We ran r²SCAN on BiSb3SeTe5 (space group Imm2) and found that its calculated band gap is 0.00 eV.
When a neutral niobium-on-hafnium antisite defect (site 1 of 2) in TiHf₂NbO₈ (space group Cmm2) (supercell size: 24 atoms, reference: pure elements) is calculated with r²SCAN (remark: doubtful), the ΔEf is 2.81 eV.
When BeAg₂SnSe₄(100) (space group I4̄) (14.7-Å-thick slab) is calculated with r2SCAN+rVV10 (remark: doubtful: the k-mesh, or the interpolation on it, may be too coarse), the electron work function is 5.54 eV.
We ran GGA-PBEsol on AlSiP₃(100) (space group Pnma) (5.9-Å-thick slab) (remark: doubtful: the cells may differ in a second way, such as a distortion that only some of them made, so their differences needn't come from the stated change) and found that its calculated band gap is 1.11 eV.
When Y₃CuO (space group Cmcm) is calculated with BEEF-vdW, the mean density of states in a window of roughly ±0.4 eV centred on EF is 0.799 states/eV per atom.
When Hf6HgBi2 (space group P-62m) is calculated with HISS, the calculated band gap is 0.00 eV.
We ran HSE06+D3 on Sb₂SnTe₄Se (space group P1) and found that its average bond length from Te to its 2 closest atoms is 2.797 Å.
We ran r2SCAN+D3(BJ) on Cd₂HgS₂Se(010) (space group Imm2) (4.2-Å-thick slab) and found that its surface energy per unit area is 0.40 J/m².
We ran HSE on Mo substituting for W in WCrO4 (space group Cmmm) (1 in 4) (remark: not the ground state; doubtful: the cells may be in different spin or electronic states, so their differences needn't come from the stated change) and found that its substitutional energy is -0.30 eV.
When MgNiO₃(0001) (space group R3̄) (13.5-Å-thick slab) is calculated with TASK, the IP is 6.67 eV.
When a 2D sheet of Sn₃Ge₃S₄Se₈ is calculated with HSE (remark: doubtful: it includes the strain energy of another functional's geometry), the mixing enthalpy ΔH_mix with respect to Sn₃S₂Se₄ and Ge₃S₂Se₄ in the same 2D structure is 9.961 meV atom⁻¹.
We ran r²SCAN on a ruthenium dopant on a cobalt site in La₆IrCo (space group R3̄) (1-in-4 replacement) and found that its mean density of states in a window of roughly ±0.4 eV centred on EF is 1.039 states/eV per atom.
When a magnesium dopant on a scandium site in AlB2-type scandium diboride (1-in-8 replacement) is calculated with GGA-PBEsol, the mean density of states in a window of roughly ±0.4 eV centred on EF is 0.273 states/eV per atom.
We ran GGA-PBEsol on a (0001) film of Co2Se3 (about 10 Å thick, with Mn for the outermost Co) (remark: doubtful: the cells may differ in a second way, such as a distortion that only some of them made, so their differences needn't come from the stated change) and found that its mean density of states in a window of roughly ±0.2 eV centred on EF is 0.578 states/eV per atom.
We ran r²SCAN on TiMo₁₁ (space group Cmmm) and found that its mean density of states in a window of roughly ±0.4 eV centred on EF is 0.535 states/eV per atom.
We ran N12 on ScMnPb (space group P6̄2m) and found that its mean density of states in a window of roughly ±0.4 eV centred on EF is 0.968 states/eV per atom, its spin polarisation in the vicinity of the Fermi level is -33.18 % and its max. atomic spin moment ms is 2.424 μB.
We ran HISS on the (10-10) surface of Hf6ZnSn2 (space group P-62m) (19.8 Å film) (remark: doubtful: it includes the strain energy of another functional's geometry) and found that its surface energy per unit area is 2.06 J/m².
When Tl₂HgSe₂(010) (space group Pbam) (11.4-Å-thick slab) is calculated with HSE, the calculated smallest valence-to-conduction band gap at the same k-point is 1.975 eV.
We ran HSE on the (11-20) surface of SrHSBr (space group P63mc) (11.7 Å film) (remark: doubtful: it includes the strain energy of another functional's geometry) and found that its surface energy per unit area is 0.31 J/m².
When a nitrogen dopant on a carbon site in a sheet of Sc₄C₂F₃ (1-in-8 replacement) is calculated with r2SCAN+D3(BJ)-ATM, the mean density of states in a window of roughly ±0.4 eV centred on EF is 0.291 states/eV per atom.
When Sb substituting for P (site 3 of 5) in Nb8As3P5 (space group Pmm2) (10% Sb) is calculated with optB86b-vdW, the mean density of states in a window of roughly ±0.4 eV centred on EF is 0.306 states/eV per atom.
We ran r2SCAN+SOC on neutral hydrogen at an interstitial site in Ga₅AlSn (space group P4/mmm) (supercell size: 28 atoms, reference: pure elements) and found that its ΔEf is 1.53 eV.
When a lead dopant on a phosphorus site in a sheet of LiAlP₂S₆ (1-in-8 replacement) is calculated with PBEsol+D3(BJ) (remark: doubtful: it includes the strain energy of another functional's geometry), the substitutional energy is 3.40 eV.
We ran HSE on SrCo₄Ge₆(001) (space group I4̄2m) (4.3-Å-thick slab) and found that its calculated band gap is 0.00 eV.
When NbNi₃(0001) (space group R3̄m) (12.8-Å-thick slab) is calculated with HSE12, the electron work function is 4.97 eV.
We ran HSEsol on TiCuAl (space group P6̄m2) and found that its mean density of states in a window of roughly ±0.2 eV centred on EF is 0.500 states/eV per atom and its Fermi velocity averaged over the Fermi surface is 4.225 10⁵ m/s.
We ran GGA-PBEsol on a boron dopant on a carbon site in Sr₂IrAuC (space group P4/mmm) (1-in-6 replacement) and found that its mean density of states in a window of roughly ±0.4 eV centred on EF is 0.395 states/eV per atom.
We ran HSE on ZrCuGa(110) (space group F4̄3m) (10.5-Å-thick slab) (remark: doubtful: it includes the strain energy of another functional's geometry) and found that its surface energy per unit area is 2.08 J/m².
When a neutral nickel vacancy defect in CaNi₃O₄ (space group Pm3̄n) (periodic cell with 32 atoms) is calculated with r²SCAN, the mean density of states in a window of roughly ±0.4 eV centred on EF is 0.183 states/eV per atom, the spin polarisation in the vicinity of the Fermi level is -27.36 %, the net spin magnetisation per cell is 3.784 μB and the max. atomic spin moment ms is 1.146 μB.
We ran optB88-vdW on MgPtPdAl (space group F4̄3m) (remark: doubtful: it includes the strain energy of another functional's geometry) and found that its formation energy per atom is -0.94 eV/atom.
We ran HSE on CsRbNa4P2 (space group Pmm2) and found that its lattice parameter a is 4.965 Å, its cell length b is 6.844 Å, its c-axis length is 7.297 Å, its density ρ is 2.493 g/cc, its average distance from each atom to its closest neighbor is 3.112 Å and its average bond length from P to its 6 closest atoms is 2.945 Å.
When ordered InAs₀.₄P₀.₄Sb₀.₂ (space group P1) is calculated with GGA-PBEsol, the calculated band gap is 0.00 eV.